At the harmonic transition-state theory on r2SCAN+rVV10//rev-vdW-DF2 level, the reaction CH3OH* → CH2OH* + H* on Mo(110) precovered with 10.7 O per nm² (1.12 nm² cell) (remark: the same calculation in rev-vdW-DF2 missed its lab check on clean surfaces' barriers; the layer has a lower arrangement that the search missed; any barrier to entering the layer is left out) shows a decadic logarithm of the reactive sticking coefficient at 300 °C in the absence of blocking by the layer of -3.9.
At the harmonic transition-state theory on optB88-vdW//rev-vdW-DF2 level, the elementary step HCOOH* → COOH* + H* on the Ru(0001) surface precovered by 1.9 chd nm⁻² (1.59 nm² cell, chd: 1,3-cyclohexadiene) (remark: the same calculation in rev-vdW-DF2 missed its lab check on clean surfaces' barriers; any barrier to entering the layer is left out) shows a decadic logarithm of the reactive sticking coefficient at 300 °C in the absence of blocking by the layer of 0.0.
At the harmonic transition-state theory on rev-vdW-DF2 level, the reaction HI* → H* + I* on Rh(111) precovered with 1.9 (EtCp) per nm² (simulation cell of 1.57 nm² in the surface plane) (remark: this method missed its lab check on clean surfaces' barriers; any barrier to entering the layer is left out; the saddle is mainly another motion than the bond's breaking) shows a decadic logarithm of the reactive sticking coefficient at 300 °C in the absence of blocking by the layer of 0.0.